DFT results

With r²SCAN, we obtain for a (0 0 1) slab of monoclinic SrOsO3 in #12 (4.1 Å film) a mean distance to the nearest neighbour of 1.954 Å, a distance between the film's outermost nuclei of 2.594 Å and a shortest distance between two atoms of 1.787 Å.

Calculations on a (1 0 0) slab of tetragonal YMnFeGe2 in #119 (3.9 Å film) with r²SCAN yield a mean distance to the nearest neighbour of 2.499 Å, a distance between the film's outermost nuclei of 2.918 Å and a shortest distance between two atoms of 2.345 Å.

Calculations on a (1 0 0) slab of triclinic Au5BiS4 in #2 (4.0 Å film) with r²SCAN yield a mean distance to the nearest neighbour of 2.342 Å, a distance between the film's outermost nuclei of 3.307 Å and a shortest distance between two atoms of 2.285 Å.

Calculations on the (110) surface of ZnO in I4/m (5.8 Å film) with HSE06 yield a mean distance to the nearest neighbour of 1.907 Å, a distance between the film's outermost nuclei of 3.744 Å and a shortest distance between two atoms of 1.890 Å.